Computed values

crystal & case & theory & remark & result \\
\hline
*SiBr3Cl → *SiBr3 + *Cl on C54-TiSi2(111) (Si-terminated) & - & RPBE//rev-vdW-DF2 & the reactant is unbound in this method, so this means little & activation barrier from the adsorbed reactant 0.81 eV \\
the reaction Ir(C2H4)2* → Ir(C2H4)* + C2H4* on Ir(211) & - & r²SCAN+rVV10//rev-vdW-DF2 & the same calculation in rev-vdW-DF2 missed its lab check & activation barrier from the adsorbed reactant 0.11 eV \\
reaction Mo(PhEt)2* → Mo(cyclo[C(CHCH3)CHCHCHCHCH])(PhEt)* + H* on Mo(110) precovered with 1.1 PhEt per nm² & 1.75 nm² cell, PhEt: ethylbenzene & rev-vdW-DF2 & this method missed its lab check on clean surfaces' barriers & activation barrier from the adsorbed reactant 0.22 eV; energy of the transition state less that on the clean surface, both relative to the gas 0.25 eV \\
reaction Ru(tmm)(CO)3* → Ru(CO)3* + tmm* on Ru(0001) precovered with 10.1 H per nm² & 1.59 nm² cell, tmm: trimethylenemethane & rev-vdW-DF2 & this method missed its lab check on clean surfaces' barriers; an adsorbed state may be short-lived; the search may have missed a lower arrangement of the layer; DFT didn't follow the whole path & activation barrier from the adsorbed reactant 0.43 eV \\